Task: estimate the HISS result for ScPdP (P31m, #157) (remark: doubtful: the average over energy may be far from the value at the Fermi level itself, and can even change the other way).
Answer: electronic density of states near the Fermi level (within about 0.4 eV) 0.100 states/eV per atom

Task: estimate the PBEsol result for a neutral Rh vacancy (next to 1 Al and 11 Rh) in Rh8Al (I4/mmm, #139) (27-atom simulation cell).
Answer: electronic density of states near the Fermi level (within about 0.4 eV) 1.409 states/eV per atom

Task: estimate the PBEsol result for Mo3WCr2Pd2N2 (Fmmm).
Answer: electronic density of states near the Fermi level (within about 0.4 eV) 0.963 states/eV per atom, spin polarization ratio near the Fermi energy 0.27 %, max. atomic spin moment m_s 0.401 μ_B and energy of mixing ΔE_mix (reference states: Mo2CrPdN and W2CrPdN, both in space group P4/mmm) -3.240 meV per atom

Task: estimate the r²SCAN result for a Fe-for-Ir substitution in Sr2IrCoSi2 (P-4m2, #115) (substitution level 1/4).
Answer: electronic density of states near the Fermi level (within about 0.4 eV) 0.536 states/eV per atom

Q: What does OFR2 give for titanium trialuminide (Fmmm, #69)?
A: The electronic density of states near the Fermi level (within about 0.4 eV) is 0.456 states/eV per atom.

Task: estimate the r²SCAN result for a neutral Ti vacancy (site 3 of 3) in HfWTi3C5 (R3m, #160) (40-atom simulation cell).
Answer: electronic density of states near the Fermi level (within about 0.4 eV) 0.300 states/eV per atom

Task: estimate the r²SCAN result for a Cu-for-Au substitution (site 4 of 4) in Ca3Au8Si3 (P-1, #2) (substitution level 1/16).
Answer: electronic density of states near the Fermi level (within about 0.4 eV) 0.345 states/eV per atom

Q: What does optPBE-vdW give for a neutral Si vacancy (next to 2 Hf, 9 Si and 3 Ti) in Hf2TiNbSi8 (C222, #21) (36-atom simulation cell)?
A: The electronic density of states near the Fermi level (within about 0.4 eV) is 0.384 states/eV per atom.

Q: What does r²SCAN give for RhAsTe (P21/c, #14)?
A: The electronic density of states near the Fermi level (within about 0.4 eV) is 0.115 states/eV per atom.

Q: What does LDA give for a K-for-La substitution in Mg2LaAg (F-43m, #216) (substitution level 1/8)?
A: The electronic density of states near the Fermi level (within about 0.4 eV) is 0.648 states/eV per atom.

Q: What does PBEsol give for Sr2AlInBi4 (Pmma, #51)?
A: The electronic density of states near the Fermi level (within about 0.4 eV) is 0.462 states/eV per atom.

Task: estimate the HSE06 result for a neutral Si vacancy (12-fold site) in Ti2MoC2Si (P3m1, #156) (48-atom simulation cell).
Answer: electronic density of states near the Fermi level (within about 0.4 eV) 0.333 states/eV per atom

Task: estimate the PBEsol result for neutral C at an interstitial site in Mg3AgCu2 (P4/mmm, #123) (24-atom simulation cell).
Answer: electronic density of states near the Fermi level (within about 0.4 eV) 0.294 states/eV per atom

Q: What does LDA give for a S-for-N substitution (site 3 of 4) in Hf2CN (Pmm2, #25) (substitution level 1/8)?
A: The electronic density of states near the Fermi level (within about 0.4 eV) is 0.213 states/eV per atom.

Q: What does PBEsol give for a neutral Cu interstitial in InGa2B2Sb5 (Cm) (30-atom cell)?
A: The electronic density of states near the Fermi level (within about 0.4 eV) is 0.214 states/eV per atom.

Task: estimate the r²SCAN+SOC result for a Zn-for-Cu substitution (site 1 of 3) in AgCu3Al6 (P3m1, #156) (substitution level 1/12).
Answer: electronic density of states near the Fermi level (within about 0.4 eV) 0.258 states/eV per atom